DFT results

1. FeF5 (No. 87): r2SCAN+U E_f -1.7 eV/atom